Ba2ZrTiO6 (Fm-3m) by PBEsol => incompressibility 172 GPa
GaMg₂KO₄ (I-42m) by MACE-MPA-0 (machine-learned potential) => incompressibility 83 GPa
Ga₂AgLu₃ (P4/mmm) by PBEsol => incompressibility 78 GPa
ZnAuGe (F-43m) by AM05 => incompressibility 99 GPa
V₂TaSi₆ (C222) by PBEsol => incompressibility 189 GPa
ordered Al₀.₂₅Ga₀.₇₅P₀.₂₅As₀.₅Sb₀.₂₅ (P1) by SevenNet-0+D3(BJ) (machine-learned potential) => incompressibility 66 GPa
Ga₂HgSe₂Te₂ (C2) by PBEsol => incompressibility 34 GPa
Sr2GaGe (Amm2) by PBEsol => incompressibility 38 GPa